## orthorhombic Mg3SnZr2O9 (Cmmm), at 12 GPa
vdW-DF-C09 results
remark: doubtful
m_h* (harmonic average over directions): 1.436 m₀

## orthorhombic InGaAlN3 (Cmc2_1), at 10 GPa
GGA-PBEsol results
remark: doubtful
m_h* (harmonic average over directions): 0.589 m₀

## monoclinic ordered In0.25Sc0.5Al0.25N (P2/m)
GGA-PBE results
remark: doubtful
m_h* (harmonic average over directions): 0.463 m₀

## orthorhombic silicon diselenide, +1% biaxial strain in the (100) plane, other dimensions held
DFT-LDA results
m_h* (harmonic average over directions): 1.134 m₀
energy relative to the unstrained structure: 1.095 meV per atom
average in-plane stress (tensile positive): 0.654 GPa

## rhombohedral Cs2LiLuCl6 (R-3m)
r2SCAN+rVV10 results
m_h* (harmonic average over directions): 1.886 m₀

## theta-alumina, +1% biaxial strain in the (001) plane
GGA-PBE results
m_h* (harmonic average over directions): 4.591 m₀
energy relative to the unstrained structure: 2.245 meV per atom
average in-plane stress (tensile positive): 3.886 GPa

## orthorhombic ordered Hf0.25Zr0.75O2 (C222), +1.5% biaxial strain in the (100) plane
GGA-PBE results
remark: doubtful
m_h* (harmonic average over directions): 2.165 m₀

## SrPbZrTiO6 (Pmm2), +3% uniaxial strain along [001]
SCAN results
m_h* (harmonic average over directions): 0.575 m₀